non-crystalline SiO₂ with 4.1 surface OH groups per square nanometer, reaction O-[C6H15Si]* + MoCl5 → O-MoCl4* + [C6H15Si]Cl at a full inhibitor layer of (tert-butyl)(dimethylamino)dimethylsilane (bound by SiMe2(tBu)(NMe2) + H* → SiC6H15* + C2H7N; 2.1 per nm²), slab cell with a surface area of 1.45 nm²; r2SCAN+rVV10 (remark: one patch of a glass that a learned potential made; the slab has a lower form); Bader partial charge on the reacting O atom in the transition-state structure -1.53 e; Bader partial charge on the reacting Si atom in the transition-state structure 2.73 e; Bader partial charge on the reacting Mo atom in the transition-state structure 2.09 e; Bader partial charge on the reacting Cl atom in the transition-state structure -0.46 e
HfO₂(-111) (monoclinic, fluorinated surface, 18.3 F/nm²), ligand transfer F* + BBr3 → Br* + BFBr2, which hands Br to a top Hf atom (originally bonded to 5 F and 3 O), A = 1.31 nm² per surface cell; ωB97M-V//r2SCAN+rVV10 (remark: not checked against measurements; the starting site has a lower form; the surface is metastable, as it has a lower form); adsorption energy of the unreacted molecule (negative = exothermic) -0.49 eV; ΔE_rxn (separated reactants → separated products, lowest-energy surface configuration found) -0.29 eV
the gas-phase dissociation GaMe → Ga + CH3; r2SCAN-D4//ωB97X-D3(BJ) (remark: not checked against measurements); ΔE_diss(0 K) 2.49 eV
model structure 3 for the SiO₂-on-Si(001) system, Si dangling bond (backed by three O) (charge +1; 3.3 Å into the amorphous SiO2 from the interface; nearest its centre are Si at 0.0 Å, O at 1.5 Å and O at 1.6 Å) in a stack; PBEsol on HSE06 geometries (remark: atoms' shifts narrowly missed their lab check; one small model of the interface); defect-induced initial-state O 1s binding-energy shift for one atom 4.0 Å from the defect center (3rd highest value among 3 site types at that distance) 0.57 eV; defect-induced O 1s core-level binding energy shift (initial-state approximation, single atom at 4.0 Å from the defect centre, 2nd highest in value of 3 groups there) 0.64 eV; defect-induced O 1s XPS binding energy shift in the initial-state approximation for the one atom of the highest-valued of 3 types located 4.0 Å from the center of the defect 0.86 eV; initial-state shift in the 1s binding energy of one oxygen atom caused by the defect centered 4.1 Å away 0.87 eV
amorphous In-Ga-Zn-O (In:Ga:Zn = 2:3:1), O atom (bonded to 2 In and 2 Ga; 3.03 Å from the defect) at interstitial H (charge +1; as a hydroxyl; nearest metals In at 2.7 Å, In at 2.8 Å, In at 2.9 Å, In at 2.9 Å and In at 3.0 Å); r2SCAN (remark: not checked against measurements; a learned potential made the glass; without the cell's charged background, about 0.2 eV higher per unit of positive charge; with the core hole its sign may differ); ΔE_B(O 1s, initial state) with respect to the pristine-film O average 0.10 eV; O 1s binding energy shift without final-state effects, relative to the same atom in the absence of the defect 0.11 eV
4H-SiC, O-for-C substitution paired with an O-for-C substitution (O_C–O_C), ground-state structure at each charge state q; HSE06 (remark: a charge isn't stable at this strain; not checked against measurements); formation energy at +2% (001) biaxial strain relative to the unstrained crystal, charge state -1, Fermi level at the valence band maximum -208 meV; strain-induced shift in formation energy for the lowest-energy defect orientation, uniaxial stress along [100], -1% strain, q = -1, E_F = E_VBM -63 meV; strain-induced shift in formation energy for the lowest-energy defect orientation, uniaxial stress along [100], +1% strain, q = -1, E_F = E_VBM -70 meV
Si(110) slab with H atoms on the remaining surface sites, band of the antisymmetric Si-H stretch of SiH3 bonded to Ge (one mode per cell) at the reacting site after the step SiH4(g) → SiH3* + H* (at two bonded surface atoms (bare Ge and bare Ge)), A_cell = 1.3 nm²; rev-vdW-DF2 (remark: the product may have lower forms); wave number (harmonic) 2168 1/cm
gas-phase reaction SnCl2(OH)2 → SnCl2(OH) + OH; PBE0-D3(BJ) (remark: not checked against measurements); BDE_298 343.7 kJ mol⁻¹; reaction entropy at 298 K and 1 bar 156 J/(mol K)
germanium–rhenium neutral-atom pair in isolation, pair energy minus the sum of the isolated-atom energies, lowest state found; scalar-relativistic r2SCAN (remark: not checked against measurements; lacks spin-orbit coupling, which matters here); interaction energy at a separation of 1.6 Å 9.327 eV; interaction energy at a separation of 1.8 Å 0.841 eV; interaction energy at a separation of 2 Å -2.431 eV; interaction energy at a separation of 2.2 Å -3.348 eV
organosilica glass (SiCOH) with Si:CH3 = 3:1 (model composition Si₃₀C₁₀O₅₅H₃₀), one NH3 molecule, at the saddle point of the hop through one cell's limiting aperture, centered 1.25 Å from the closest atom of the undeformed glass, nearest contact H–O 2.10 Å; r2SCAN+rVV10 (remark: the glass is a bond-switching model; a lower path may be missing); sum of the net Bader charges of the molecule's atoms 0.03 e; length of the molecule's longest bond 1.019 Å; Δr_max of the host atoms 1.47 Å; glass strain energy 0.52 eV
amorphous In-Ga-Zn oxide (In:Ga:Zn = 5:1:6), O atom (bonded to 2 In and 1 Zn at 1.96 to 2.12 Å), defect-free, quenched sample 3; r2SCAN with semicore states (remark: such values missed their lab check; a learned potential made the glass); oxygen-17 quadrupolar coupling C_Q 5.41 MHz
amorphous InGaZnO4, Zn atom (bonded to 6 O; 3.73 Å from the defect) at interstitial H (charge -1; as a hydroxyl; nearest metals Zn at 2.3 Å, Ga at 2.3 Å, In at 2.6 Å, Ga at 2.7 Å and Ga at 3.2 Å); r2SCAN (remark: such values missed their lab check; a learned potential made the glass; it may ionize in a larger cell; metals trap two of the electrons, and in HSE06 such forms are almost never as stable as charge +1; includes a lasting rearrangement of the glass); ⁶⁷Zn NMR quadrupolar coupling parameter C_Q -20.3 MHz; quadrupolar asymmetry parameter η_Q 0.26
Ru [P6₃/mmc, #194], freestanding 0.64-nm-thick (0001)-oriented thin film, 3 atomic planes, ordered array of 7.9 H adatoms per nm² on the upper surface, at 300 K, current flow in the [11-20] direction, resolved by projecting onto atom-centered spheres; r2SCAN; ballistic conductance projected onto the H adsorbate, normalized to the total 0.4 %; relative contribution of atomic layer 1 from the top to the ballistic conductance 37.1 %; relative contribution of atomic layer 2 from the top to the ballistic conductance 26.0 %; relative contribution of atomic layer 3 from the top to the ballistic conductance 36.5 %
wurtzite AlN [P6₃mc, #186], C-for-N substitution (C_N), charge +2, spin 1/2, about Cs symmetry, nucleus: C with 1 N at 1.59 Å and 4 Al at 1.95 to 2.30 Å, part of the defect and with the most spin; r2SCAN on HSE06 geometries (remark: this charge is never the stable one; the ground state is unsure); Voronoi spin population of the atom 0.603 electrons
Mo₂SbS₂ [P2₁/m, #11], crystal structure from r2SCAN, cell edges b, a, c in order of increasing length; LAK + Boltzmann transport with a constant mean free path (remark: not checked against measurements); transverse orbital magnetoresistance Δρ/ρ at Bλ = 100 T nm (averaged over three axes) 0.72 %; transverse orbital magnetoresistance Δρ/ρ at Bλ = 1000 T nm (averaged over three axes) 31 %; orbital contribution to the longitudinal magnetoresistance at Bλ = 100 T nm, averaged over x, y and z 0.42 %; orbital contribution to the longitudinal magnetoresistance at Bλ = 1000 T nm, averaged over x, y and z 15 %
reaction Rh(acac)(cod)* → Rh(cod)* + acac* on Rh(111) precovered with 10.2 H per nm², 1.57 nm² cell, acac: acetylacetonate, cod: 1,5-cyclooctadiene; harmonic transition-state theory on rev-vdW-DF2 (remark: this method missed its lab check on clean surfaces' barriers; any barrier to entering the layer is left out; DFT didn't follow the whole path; may be too fast, as any rise to the separated fragments isn't counted); log10(reaction probability per collision from the gas) at 300 °C, site blocking by the layer ignored 0.0
polar orthorhombic (Pca21) Hf0.5Zr0.5O2 with Nd on 12.5% of the cation sites and compensating vacancies on 3.12% of the O sites, stress-free, one quasi-random Hf14Zr14Nd4O62 cell, single domain, axis 1 the long one and 3 along the polarization as counted from fluorite; r2SCAN+rVV10; clamped-ion piezoelectric coefficient e33 0.51 C/m2; ionic contribution to the piezoelectric coefficient e33 -1.54 C/m2; clamped-ion elastic constant C33 412 GPa
barium–iridium neutral-atom pair in isolation, pair energy minus the sum of the isolated-atom energies, lowest state found; scalar-relativistic PBE0 (remark: not checked against measurements; lacks spin-orbit coupling, which matters here); interaction energy at a separation of 2 Å -2.242 eV; interaction energy at a separation of 2.2 Å -3.329 eV
amorphous ternary oxide containing indium and zinc in a mole ratio of 2 to 1, O atom (bonded to 4 In at 2.05 to 2.44 Å), no defects, quench #2; HSE06 on r2SCAN geometries (remark: such values missed their lab check; a learned potential made the glass); oxygen-17 quadrupolar coupling C_Q 1.65 MHz
gaseous YI2(OH), name: hydroxodiiodoyttrium; CCSD(T)//ωB97X-D3(BJ) (remark: not checked against measurements; probably a little low, as the bonds to iodine come out too short); vertical electron affinity 1.12 eV; vertical detachment energy of the anion 1.42 eV
amorphous In-Ga-Zn-O (In:Ga:Zn = 2:1:1), Zn atom (neighbours O at 1.92, 1.93, 2.01 and 2.02 Å; nearest metal Zn at 2.83 Å; 2.23 Å from the defect) at interstitial H (charge +1; as a hydroxyl; nearest metals Zn at 2.2 Å, Ga at 2.4 Å, Zn at 2.4 Å, In at 2.6 Å and In at 2.8 Å); LAK on r2SCAN geometries (remark: such values missed their lab check; a learned potential made the glass); ⁶⁷Zn NMR quadrupolar coupling parameter C_Q 15.6 MHz; quadrupolar asymmetry parameter η_Q 0.59
am-In₂O₃, O atom (bonded to 5 In; to 4 In without the defect; 2.38 Å from the defect) at interstitial H (charge -1; as H on metal; nearest metals In at 1.8 Å, In at 2.0 Å, In at 2.2 Å, In at 3.0 Å and In at 3.4 Å); r2SCAN (remark: not checked against measurements; a learned potential made the glass; usually not the lowest form at this charge; includes a lasting rearrangement of the glass; without the cell's charged background, about 0.2 eV higher per unit of positive charge; with the core hole its sign may differ); ΔE_B(O 1s, initial state) with respect to the pristine-film O average -0.13 eV; O 1s binding energy shift without final-state effects, relative to the same atom in the absence of the defect -0.07 eV
bare W(110) surface, reaction MoCl5 → MoCl5* (between the inhibitors) at a full inhibitor layer of ethanol (bound by EtOH → C2H5O* + ½ H2; 6.7 per nm²), less one molecule per cell,, supercell area 1.48 nm², p_gas = 10 Pa; transition-state theory on optB88-vdW//r2SCAN+rVV10 (remark: not checked against measurements; each molecule is taken to wait as the bound ion; from a constrained structure, not a true saddle; the adsorbed precursor is ionized, so this holds only at about one per cell; the inhibitors move aside, over an unknown barrier; the reference layer relaxed to a lower form; the top may be a constrained point on the way into the layer; with estimated vibrations); log10 of the net rate per site in s⁻¹ at 250 °C, ignoring competing reactions 3.7; log10 of the net rate per site in s⁻¹ at 400 °C, ignoring competing reactions 4.1; log10 of the net rate per site in s⁻¹ at 550 °C, ignoring competing reactions 4.0
splitting of a free BiF₂ molecule into neutral BiF and F fragments; B2GP-PLYP-D3(BJ)//ωB97X-D3(BJ) (remark: not checked against measurements); ΔE_diss(0 K) 3.78 eV
monoclinic (P21/c) HfO2 with La on 3.12% of the cation sites, Al on 3.12% of the cation sites and compensating vacancies on 1.56% of the O sites, stress-free, one quasi-random Hf30LaAlO63 cell; r2SCAN+rVV10; average Bader charge per La atom 2.13 e; average Bader charge per Hf atom 2.72 e; average Bader charge per Al atom 2.60 e; average Bader charge per O atom -1.37 e
amorphous In-Ga oxide (In:Ga = 1:2), O atom (bonded to 2 In and 2 Ga; 3.69 Å from the defect) at interstitial H (charge -1; as a hydroxyl; nearest metals In at 2.4 Å, In at 2.7 Å, In at 2.7 Å, In at 2.8 Å and In at 3.0 Å); HSE06 on r2SCAN geometries (remark: such values missed their lab check; a learned potential made the glass; it may ionize in a larger cell; metals trap two of the electrons, and in HSE06 such forms are almost never as stable as charge +1; includes a lasting rearrangement of the glass); oxygen-17 quadrupolar coupling C_Q 4.43 MHz
β-Si₃N₄(0001) covered with NH₂ (6.0 nm⁻²) and NH (6.0 nm⁻²), band of the Si-N stretch of NH2 bonded to Si (mixed with the motion of the slab's own bonds; one mode per cell) at the reacting site after the step N-H* + Hf(NEtMe)4 → N-Hf(NEtMe)3* + HNEtMe, A_cell = 1.5 nm²; PBEsol (remark: not checked against measurements; the product may have lower forms; rough, from few k-points); IR intensity per cell summed over both in-plane directions 190 km/mol
gas-phase dissociative electron attachment e⁻ + GaH2Et → GaH2⁻ + C2H5; PBE0-D3(BJ)//ωB97X-D3(BJ) (remark: not checked against measurements); thermochemical reaction threshold ΔE(0 K) 1.77 eV
cuprite (Cu₂O), Bi-for-Cu substitution (Bi_Cu); HSE06 (remark: spin-orbit coupling matters here, and is left out); transition level ε(+1/0) measured from the VBM 0.69 eV; donor ionization energy (+1/0) 1.35 eV
subsurface interstitial O under the Cu(111) surface, the most weakly bound atom of an adsorbed layer of 5.9 O atoms/nm² (3 per cell), with the others left on the surface, most stable site 2.15 to 4.3 Å deep; RPBE on rescaled rev-vdW-DF2 geometries (remark: the same calculation in rev-vdW-DF2 missed its lab check on pure metals; metastable, as a structure with another adatom moved lies lower); E − E(O on surface) 1.58 eV
self-trapped holes (a peroxide at charge +2) in amorphous Ga-Zn oxide (Ga:Zn = 1:5), on atoms within a few Å of an O site at the top of the valence band, originally bonded to Zn at 1.89 Å, Zn at 1.90 Å, Zn at 1.92 Å, Fermi level at the conduction band minimum, against the perfect film; HISS (remark: a learned potential made the glass; not checked against measurements, and a related check on crystals missed; one site in one model); E_form, charge state +2 4.70 eV
AlHCl adsorbed on θ-CuAl₂(001) with Al termination; rev-vdW-DF2; d_min(Al_ads-Al_surf) 2.59 Å; minimum bond length from adsorbed-species hydrogen to surface aluminum 1.74 Å; r(Al–Cl) within the adsorbate 2.13 Å; r(Al–H) within the adsorbate 1.76 Å